r2SCAN gives a nearest-neighbor B_In–H_i pair in InP (charge -1, C3v symmetry, local vibrational mode: the highest of 7 found about its light atoms, mainly a stretch of B-H) (remark: the defect has a further local mode, which wasn't calculated) a single-mode anharmonic fundamental ν_01 of 2284 cm-1, an anharmonic first-overtone frequency of 4449 cm-1, an anharmonic fundamental frequency with H replaced by D of 1702 cm-1, an anharmonicity-corrected H/D isotopic wavenumber ratio of 1.342 and a relative anharmonic correction to the harmonic frequency of -5.0 %.
r²SCAN+rVV10 predicts that a Cl atom (in Cl4Ta; bonded to Ta) of the adsorbed product of the step TaCl5 → TaCl4* + Cl* on bare Cu(111) (coverage 1.14 per nm²) (remark: the product may have lower forms) has an internuclear distance of the chlorine-tantalum bond of 2.29 Å and a height along the surface normal, measured from the adsorbate-free slab's topmost heavy atom of 3.3 Å.
harmonic transition-state theory on RPBE//rev-vdW-DF2 predicts that the formation of RuCl2(CO)2* and CO* from RuCl2(CO)3* on ruthenium (0001) precovered with NH at an areal density of 7.9 × 10¹⁴ cm⁻² (1.02 nm² cell) (remark: the layer rearranges into a higher form than its reference, and a lower one may exist; the barrier may be too high, as the path starts above the reactants' lowest state; may be too fast, as any rise to the separated fragments isn't counted) has a log10 of the forward rate constant in s⁻¹ at 200 °C of 7.8, a log10 of the forward rate constant in s⁻¹ at 300 °C of 8.7 and a log10 of the forward rate constant in s⁻¹ at 400 °C of 9.3.
B3LYP-D4/C-PCM gives the reaction of ScF2(H2O)–NHSc(OH)2(H2O) (model compound for ScN) with HF and the H3O⁺ ion that cleaves the Sc–N linkage in water (3 further explicit waters, etchant at 1 mol/L, its parts already together, a path on which the metal first binds the new group) (remark: this method missed its lab check; the metal has fewer neighbors than in many solids, so may react far more easily than its film; the metal may hold too few waters; ωB97M-V's barriers on metals are below measured ones; forms with a further bridge, which can be much lower, were left out) a ΔG at 25 °C from the lower to the upper of the two points defining the ωB97M-V barrier of 51.6 kJ/mol.
PBEsol gives a single Pt adatom on Rh(111) with both in-plane lattice constants reduced by 1.5% a minimum adatom–Rh distance in the ground-state adsorption geometry of 2.53 Å, an adatom height at the lowest-energy site, relative to the outermost atom of the clean surface of 2.02 Å, a Bader partial charge at the energetically preferred site of -0.20 e, an adatom local spin magnetic moment, magnitude, by Hirshfeld analysis at the energetically most favorable site of 0.00 μB and an energy cost of moving from the fcc to the hcp hollow of 0.067 eV.
r²SCAN ΔSCF on r²SCAN+rVV10 geometries gives an O atom (in CHO2Ru; bonded to C and Ru; accepting an H bond from O; one of 2 alike) of the adsorbed product of the step O-Ru(C5H5)* + HCOOH → O-Ru(O2CH)* + CpH (earlier: RuCp2 binds at O-H and loses Cp as CpH) on α-cristobalite SiO2(101) with 4.9 single silanols per nm² (coverage 0.61 per nm²) (remark: not checked against measurements; the product may have lower forms) an O 1s XPS chemical shift referenced to the O atom bonded to C in the free HCOOH molecule of -0.55 eV, an O 1s BE shift, initial-state part (reference: O bonded to C in gas-phase HCOOH) of 1.28 eV and a core-hole screening part of the O 1s CLS relative to O bonded to C in an isolated HCOOH molecule of -1.83 eV.
ωB97X-D3(BJ) predicts that gaseous MoO2(NHSiH2NHSiH2OC(CH3)(CHC(O)(CH3)))(acac) (acac: acetylacetonate) has a net dipole moment of 7.19 D.
ωB97M-V//r²SCAN+rVV10 gives HBr on bare (11-20)-oriented 4H-SiC (coverage 0.93 per nm², reacted: split into Br (on Si) and H (on C), 1 Br-H bond opened) (remark: the same calculation in r2SCAN+rVV10 missed its lab check; other products may be lower) an adsorption energy with surface reaction, referenced to the gas-phase molecule (exothermic negative) of -3.29 eV.